Computed values

B on Si's site with added H near the interface of nitrided SiO2 on 4H-SiC(11-20), 1.9 Å on the 4H-SiC side of interface 1
functional: TASK
remark: one site in one model; one charge is only metastable; its depth differs with its charge; the same calculation in HSE06 missed its lab check
thermodynamic transition level ε(0/-2) relative to the 4H-SiC valence band maximum: 3.41 eV
thermodynamic transition level ε(-1/-2) relative to the 4H-SiC valence band maximum: 3.47 eV